{"formula": "MgO", "sg": "Fm-3m", "case": "Mn on Mg's site, net spin 3 μB at charge +2 and 4 μB at charge +1", "xc": "DD-r2SCAN + one-dimensional multiphonon theory with HSE06 coupling", "remark": "other routes probably dominate; such values missed their lab check badly, and real capture can be far faster", "hole-capture cross section of the +1 charge state at 300 K, direct multiphonon process [cm²]": 2.9e-23}
{"formula": "3C-silicon carbide", "sg": "F-43m, cubic", "case": "substitutional tungsten on the silicon site, M_tot = 0 μ_B at q = +2, M_tot = 1 μ_B at q = +1", "xc": "HSE06 + one-dimensional multiphonon theory", "remark": "other routes probably dominate; such values missed their lab check badly, and real capture can be far faster", "hole-capture cross section of the +1 charge state at 300 K, direct multiphonon process [cm²]": 3.1e-24, "hole-capture cross section of the +1 charge state at 450 K, direct multiphonon process [cm²]": 9.3e-24, "hole capture coefficient Cp at 300 K by direct multiphonon capture, initial charge state +1 [cm³/s]": 2.8e-17, "activation energy of the hole capture cross section near 300 K for charge state +1 [eV]": 0.07}
{"formula": "zinc-blende gallium arsenide", "sg": "F-43m, cubic", "case": "substitutional palladium on the gallium site, M_tot = 3 μ_B at q = 0, M_tot = 2 μ_B at q = -1", "xc": "r2SCAN + one-dimensional multiphonon theory with HSE06 coupling", "remark": "the spin is unsure; from an extrapolated curve; other routes probably dominate; such values missed their lab check badly, and real capture can be far faster", "electron-capture cross section of the 0 charge state at 300 K, direct multiphonon process [cm²]": 3.8e-20, "hole-capture cross section of the -1 charge state at 300 K, direct multiphonon process [cm²]": 2e-16}
{"formula": "cubic zinc telluride", "case": "tellurium monovacancy, M_tot = 0 μ_B at q = +2, M_tot = 1 μ_B at q = +1", "xc": "DD-r2SCAN + one-dimensional multiphonon theory with HSE06 coupling", "remark": "one charge is never the lowest (negative U); one vibration describes it poorly; from an extrapolated curve; such values missed their lab check badly, and real capture can be far faster", "electron-capture cross section of the +2 charge state at 300 K, direct multiphonon process [cm²]": 1.1e-13, "hole-capture cross section of the +1 charge state at 300 K, direct multiphonon process [cm²]": 2.8e-18}
{"formula": "orthorhombic disilicon dinitride oxide (Si2N2O)", "sg": "Cmc21, orthorhombic", "case": "substitutional copper on the silicon site, M_tot = 3 μ_B at q = 0, M_tot = 2 μ_B at q = -1", "xc": "DD-r2SCAN + one-dimensional multiphonon theory with HSE06 coupling", "remark": "a real capture probably passes through an excited state; from an extrapolated curve; near or past the s-wave limit, so it only shows fast capture; depends on where the coupling is taken; such values missed their lab check badly, and real capture can be far faster", "hole-capture cross section of the -1 charge state at 300 K, direct multiphonon process [cm²]": 7.5e-15}
{"formula": "beta-silicon nitride", "sg": "P63/m, hexagonal", "case": "silicon antisite on the nitrogen site paired with a hydrogen interstitial, N sublattice position coordinated by 3 Si atoms, mean separation 1.73 Å, total spin magnetization 0 μB (charge state +2), 1 μB (charge state +1), metastable state of the +1 defect", "xc": "HSE06 + one-dimensional multiphonon theory", "remark": "one charge is never the lowest (negative U); the pair isn't bound at some charges; such values missed their lab check badly, and real capture can be far faster", "hole-capture cross section of the +1 charge state at 300 K, direct multiphonon process [cm²]": 3.6e-23, "hole-capture cross section of the +1 charge state at 450 K, direct multiphonon process [cm²]": 4.4e-22, "hole capture coefficient Cp at 300 K by direct multiphonon capture, initial charge state +1 [cm³/s]": 4.2e-16, "activation energy of the hole capture cross section near 300 K for charge state +1 [eV]": 0.15}
{"formula": "wurtzite ZnO", "sg": "P63mc", "case": "Sn on Zn's site next to interstitial H, net spin 1 μB at charge +2 and 0 μB at charge +1", "xc": "HISS + one-dimensional multiphonon theory with HSE06 coupling", "remark": "one charge is never the lowest (negative U); the pair isn't bound at some charges; such values missed their lab check badly, and real capture can be far faster", "hole-capture cross section of the +1 charge state at 300 K, direct multiphonon process [cm²]": 8.2e-19}
{"formula": "wurtzite AlN", "sg": "P63mc", "case": "Os on Al's site, net spin 0 μB at charge +1 and 1 μB at charge 0", "xc": "HSE06 + one-dimensional multiphonon theory", "remark": "from an extrapolated curve; other routes probably dominate; such values missed their lab check badly, and real capture can be far faster", "electron-capture cross section of the +1 charge state at 300 K, direct multiphonon process [cm²]": 6.8e-20, "electron-capture cross section of the +1 charge state at 150 K, direct multiphonon process [cm²]": 4.2e-20, "electron-capture cross section of the +1 charge state at 450 K, direct multiphonon process [cm²]": 2.2e-19, "electron trapping coefficient at 300 K via direct multiphonon emission, trap charge state +1 prior to capture [cm³/s]": 1.4e-12, "thermal activation energy of σn near 300 K, electron capture at q = +1 [eV]": 0.05}
{"formula": "bixbyite indium oxide", "case": "substitutional magnesium on the indium site, In site with 6 O ligands, mean bond length 2.19 Å, net spin moment 2 μB when the charge is +1 and 1 μB when it is 0", "xc": "DD-r2SCAN + one-dimensional multiphonon theory with HSE06 coupling", "remark": "the same atoms are lower as another defect; other routes probably dominate; such values missed their lab check badly, and real capture can be far faster", "electron-capture cross section of the +1 charge state at 300 K, direct multiphonon process [cm²]": 7.7e-21}
{"formula": "alpha-alumina", "case": "oxygen monovacancy paired with an oxygen monovacancy, M_tot = 1 μ_B at q = -1, M_tot = 0 μ_B at q = -2", "xc": "HISS + one-dimensional multiphonon theory with HSE06 coupling", "remark": "such values missed their lab check badly, and real capture can be far faster", "electron-capture cross section of the -1 charge state at 300 K, direct multiphonon process [cm²]": 4.6e-16}
{"formula": "zinc-blende gallium phosphide", "sg": "F-43m, cubic", "case": "gallium monovacancy, M_tot = 2 μ_B at q = -1, M_tot = 1 μ_B at q = -2", "xc": "r2SCAN + one-dimensional multiphonon theory with HSE06 coupling", "remark": "the carrier changes its orbital on the way; from an extrapolated curve; other routes probably dominate; such values missed their lab check badly, and real capture can be far faster", "hole-capture cross section of the -2 charge state at 300 K, direct multiphonon process [cm²]": 6.7e-19}
{"formula": "CaF2", "sg": "Fm-3m", "case": "interstitial H, net spin 1 μB at charge 0 and 0 μB at charge -1", "xc": "DD-r2SCAN + one-dimensional multiphonon theory with HSE06 coupling", "remark": "one charge is never the lowest (negative U); such values missed their lab check badly, and real capture can be far faster", "electron-capture cross section of the 0 charge state at 300 K, direct multiphonon process [cm²]": 6.9e-22}
{"formula": "HZO (HfZrO4)", "sg": "Pc, monoclinic", "case": "oxygen monovacancy paired with a hydrogen interstitial, O site, CN = 2 Hf + 1 Zr, ⟨d⟩ = 2.11 Å, M = 0 μB (q = +3) and 1 μB (q = +2)", "xc": "r2SCAN + one-dimensional multiphonon theory with HSE06 coupling", "remark": "one charge is never the lowest (negative U); the pair isn't bound at some charges; from an extrapolated curve; near or past the s-wave limit, so it only shows fast capture; such values missed their lab check badly, and real capture can be far faster", "electron-capture cross section of the +3 charge state at 300 K, direct multiphonon process [cm²]": 8.6e-14}
{"formula": "wurtzite gallium nitride", "sg": "P63mc, hexagonal", "case": "substitutional phosphorus on the nitrogen site paired with a gallium monovacancy, M_tot = 0 μ_B at q = -1, M_tot = 1 μ_B at q = -2", "xc": "r2SCAN + one-dimensional multiphonon theory with HSE06 coupling", "remark": "the same atoms are lower as another defect; other routes probably dominate; such values missed their lab check badly, and real capture can be far faster", "hole-capture cross section of the -2 charge state at 300 K, direct multiphonon process [cm²]": 1.4e-21}
{"formula": "rutile (titanium dioxide)", "case": "substitutional vanadium on the titanium site, M_tot = 1 μ_B at q = 0, M_tot = 2 μ_B at q = -1", "xc": "HISS + one-dimensional multiphonon theory with HSE06 coupling", "remark": "depends on the cell's size; such values missed their lab check badly, and real capture can be far faster", "electron-capture cross section of the 0 charge state at 300 K, direct multiphonon process [cm²]": 1.5e-16}
{"formula": "β-Ga2O3", "sg": "C2/m", "case": "F on O's site next to a vacancy of Ga, on the Ga site with 4 O neighbours at a mean 1.84 Å and the O site with 3 Ga neighbours at a mean 1.91 Å, net spin 1 μB at charge -1 and 0 μB at charge -2, in a metastable form at charge -2", "xc": "HISS + one-dimensional multiphonon theory with HSE06 coupling", "remark": "the host also self-traps holes; from an extrapolated curve; other routes probably dominate; such values missed their lab check badly, and real capture can be far faster", "hole-capture cross section of the -2 charge state at 300 K, direct multiphonon process [cm²]": 8.4e-19}
{"formula": "rhombohedral perovskite lanthanum aluminate", "case": "oxygen monovacancy, M_tot = 0 μ_B at q = +2, M_tot = 1 μ_B at q = +1", "xc": "r2SCAN + one-dimensional multiphonon theory with HSE06 coupling", "remark": "from an extrapolated curve; other routes probably dominate; such values missed their lab check badly, and real capture can be far faster", "electron-capture cross section of the +2 charge state at 300 K, direct multiphonon process [cm²]": 2.2e-14}
{"formula": "α-quartz SiO2", "sg": "P3221", "case": "C on O's site next to interstitial Cu, net spin 1 μB at charge -2 and 0 μB at charge -3, in a metastable form at charge -3", "xc": "HISS + one-dimensional multiphonon theory with HSE06 coupling", "remark": "one charge is never the lowest (negative U); an unsure charge correction; the repulsion is overstated; such values missed their lab check badly, and real capture can be far faster", "electron-capture cross section of the -2 charge state at 300 K, direct multiphonon process [cm²]": 7.9e-24}
{"formula": "cassiterite (tin dioxide)", "case": "substitutional cobalt on the tin site, total magnetic moment 1 μB for q = 0 and 2 μB for q = -1, metastable configuration at q = -1", "xc": "HSE06 + one-dimensional multiphonon theory", "remark": "a lower electronic state was found; from an extrapolated curve; such values missed their lab check badly, and real capture can be far faster", "electron-capture cross section of the 0 charge state at 300 K, direct multiphonon process [cm²]": 4.2e-16, "electron-capture cross section of the 0 charge state at 150 K, direct multiphonon process [cm²]": 5.2e-16, "electron-capture cross section of the 0 charge state at 450 K, direct multiphonon process [cm²]": 3.7e-16, "electron trapping coefficient at 300 K via direct multiphonon emission, trap charge state 0 prior to capture [cm³/s]": 1e-08, "thermal activation energy of σn near 300 K, electron capture at q = 0 [eV]": -0.01}
{"formula": "h-boron nitride", "sg": "P63/mmc, hexagonal", "case": "substitutional magnesium on the boron site, M_tot = 2 μ_B at q = +1, M_tot = 1 μ_B at q = 0", "xc": "HSE06 + one-dimensional multiphonon theory", "remark": "it has rearranged away from the named sites; such values missed their lab check badly, and real capture can be far faster", "hole-capture cross section of the 0 charge state at 300 K, direct multiphonon process [cm²]": 2.9e-15, "hole-capture cross section of the 0 charge state at 150 K, direct multiphonon process [cm²]": 3.3e-15, "hole-capture cross section of the 0 charge state at 450 K, direct multiphonon process [cm²]": 2.9e-15, "hole capture coefficient Cp at 300 K by direct multiphonon capture, initial charge state 0 [cm³/s]": 2.1e-08, "activation energy of the hole capture cross section near 300 K for charge state 0 [eV]": 0.00}
{"formula": "zinc-blende SiGe", "case": "substitutional phosphorus on the silicon site paired with a silicon monovacancy, ordered compound, not a random alloy, M_tot(q = -1) = 2 μB, M_tot(q = -2) = 1 μB", "xc": "HSE06 + one-dimensional multiphonon theory", "remark": "the same atoms are lower as another defect; the spin is unsure; from an extrapolated curve; other routes probably dominate; such values missed their lab check badly, and real capture can be far faster", "hole-capture cross section of the -2 charge state at 300 K, direct multiphonon process [cm²]": 9.4e-23, "hole-capture cross section of the -2 charge state at 450 K, direct multiphonon process [cm²]": 2.3e-20, "hole capture coefficient Cp at 300 K by direct multiphonon capture, initial charge state -2 [cm³/s]": 1.6e-15, "activation energy of the hole capture cross section near 300 K for charge state -2 [eV]": 0.38}
{"formula": "monoclinic IGZO (InGaZnO4)", "sg": "P2/m, monoclinic", "case": "substitutional hafnium on the indium site paired with a gallium monovacancy, ordered cation arrangement, at the In site with 6 O nearest neighbours, mean distance 2.19 Å, net magnetization 1 μB in charge state +1 and 2 μB in charge state 0, metastable structure in charge state +1", "xc": "r2SCAN + one-dimensional multiphonon theory with HSE06 coupling", "remark": "may be a broken-symmetry spin state; one charge is never the lowest (negative U); one charge would lose its carrier to a band; such values missed their lab check badly, and real capture can be far faster", "hole-capture cross section of the 0 charge state at 300 K, direct multiphonon process [cm²]": 4.7e-18}
{"formula": "monoclinic zirconia", "sg": "P21/c, monoclinic", "case": "substitutional magnesium on the zirconium site, M_tot = 1 μ_B at q = +1, M_tot = 0 μ_B at q = 0", "xc": "HISS + one-dimensional multiphonon theory with HSE06 coupling", "remark": "the same atoms are lower as another defect; the carrier changes its orbital on the way; the host also self-traps holes; from an extrapolated curve; near or past the s-wave limit, so it only shows fast capture; such values missed their lab check badly, and real capture can be far faster", "hole-capture cross section of the 0 charge state at 300 K, direct multiphonon process [cm²]": 2.1e-14}
{"formula": "cubic zinc selenide", "case": "selenium monovacancy, M_tot = 0 μ_B at q = +2, M_tot = 1 μ_B at q = +1", "xc": "HSE06 + one-dimensional multiphonon theory", "remark": "one charge is never the lowest (negative U); one vibration describes it poorly; such values missed their lab check badly, and real capture can be far faster", "hole-capture cross section of the +1 charge state at 300 K, direct multiphonon process [cm²]": 5e-20, "hole-capture cross section of the +1 charge state at 150 K, direct multiphonon process [cm²]": 1.3e-22, "hole-capture cross section of the +1 charge state at 450 K, direct multiphonon process [cm²]": 5e-19, "hole capture coefficient Cp at 300 K by direct multiphonon capture, initial charge state +1 [cm³/s]": 6e-13, "activation energy of the hole capture cross section near 300 K for charge state +1 [eV]": 0.17}
{"formula": "zinc-blende ZnS", "sg": "F-43m, cubic", "case": "substitutional gold on the zinc site, M_tot = 1 μ_B at q = 0, M_tot = 0 μ_B at q = -1", "xc": "HISS + one-dimensional multiphonon theory with HSE06 coupling", "remark": "from an extrapolated curve; other routes probably dominate; such values missed their lab check badly, and real capture can be far faster", "hole-capture cross section of the -1 charge state at 300 K, direct multiphonon process [cm²]": 7.3e-22}
{"formula": "monoclinic hafnium oxide", "case": "substitutional lanthanum on the hafnium site paired with a copper interstitial, M_tot = 1 μ_B at q = +1, M_tot = 0 μ_B at q = 0", "xc": "HISS + one-dimensional multiphonon theory with HSE06 coupling", "remark": "one vibration describes it poorly; the host also self-traps holes; from an extrapolated curve; depends on where the coupling is taken; such values missed their lab check badly, and real capture can be far faster", "hole-capture cross section of the 0 charge state at 300 K, direct multiphonon process [cm²]": 2.9e-20}
{"formula": "germanium-I", "case": "substitutional arsenic dopant paired with a substitutional phosphorus dopant, total magnetic moment 1 μB for q = +1 and 0 μB for q = 0, metastable configuration at q = 0", "xc": "r2SCAN + one-dimensional multiphonon theory with HSE06 coupling", "remark": "the pair isn't bound at some charges; from an extrapolated curve; such values missed their lab check badly, and real capture can be far faster", "hole-capture cross section of the 0 charge state at 300 K, direct multiphonon process [cm²]": 1.7e-15}
{"formula": "tetragonal strontium titanate", "sg": "I4/mcm, tetragonal", "case": "substitutional copper on the titanium site, M_tot = 2 μ_B at q = -1, M_tot = 1 μ_B at q = -2", "xc": "r2SCAN + one-dimensional multiphonon theory with HSE06 coupling", "remark": "depends on the cell's size; may include a distortion of the host itself; other routes probably dominate; such values missed their lab check badly, and real capture can be far faster", "hole-capture cross section of the -2 charge state at 300 K, direct multiphonon process [cm²]": 4e-15}
{"formula": "rutile germanium dioxide", "sg": "P42/mnm, tetragonal", "case": "germanium monovacancy, M_tot = 2 μ_B at q = 0, M_tot = 1 μ_B at q = -1", "xc": "r2SCAN + one-dimensional multiphonon theory with HSE06 coupling", "remark": "the same atoms are lower as another defect; the spin is unsure; from an extrapolated curve; other routes probably dominate; such values missed their lab check badly, and real capture can be far faster", "hole-capture cross section of the -1 charge state at 300 K, direct multiphonon process [cm²]": 4.7e-19}
{"formula": "zinc-blende cadmium telluride", "sg": "F-43m, cubic", "case": "substitutional osmium on the cadmium site, M_tot = 0 μ_B at q = +2, M_tot = 1 μ_B at q = +1", "xc": "HSE06 + one-dimensional multiphonon theory", "remark": "such values missed their lab check badly, and real capture can be far faster", "hole-capture cross section of the +1 charge state at 300 K, direct multiphonon process [cm²]": 3e-16, "hole-capture cross section of the +1 charge state at 150 K, direct multiphonon process [cm²]": 5.9e-17, "hole-capture cross section of the +1 charge state at 450 K, direct multiphonon process [cm²]": 5.1e-16, "hole capture coefficient Cp at 300 K by direct multiphonon capture, initial charge state +1 [cm³/s]": 3.9e-09, "activation energy of the hole capture cross section near 300 K for charge state +1 [eV]": 0.04}